C10H24CdCl2N4S2 [P-1] | r2SCAN and r2SCAN+rVV10 | high-frequency dielectric constant ε∞: 2.72 | lattice contribution to the permittivity ε_latt: 2.04 | index of refraction: 1.65 | optical birefringence: 0.187 | sub-gap reflectivity R: 0.060 | electronic part of the polarisability (αel): 38.3 Å³ per formula unit
cadmium diphosphide (CdP2) [Pna21] | DFT (r2SCAN) | maximum phonon wavenumber: 466 1/cm | zone-center wavenumber νLO of the highest longitudinal mode: 465 1/cm | centroid of the phonon DOS: 234 1/cm | Debye temperature from the mean phonon frequency: 450 K | widest phononic band gap: 78 1/cm | zero-point energy: 43.6 meV atom⁻¹
Ca4P2Te [I-42d] | r2SCAN+rVV10 | constant-volume specific heat (Cv, 298 K): 0.468 J/g·K
MgCd4O5 [I4/m] | DFT (r2SCAN) | ν of the strongest IR band: 240 1/cm | absolute infrared intensity of the most intense band: 1900 km/mol | IR intensity summed over all modes: 6281 km/mol | frequency of the highest polar LO mode: 520 1/cm